When the coincidence interface of Ir(111) with Ti-terminated TiN(111) (16:13 coincidence cell, rotation angle 13.9°, TiN strained by 0.8% and 0.8%) is calculated with r²SCAN (remark: an idealized interface), the lowest formation energy of an interfacial Ir vacancy (against bulk Ir) is 1.25 eV and the lowest formation energy of an interfacial Ir interstitial (against bulk Ir) is 4.65 eV.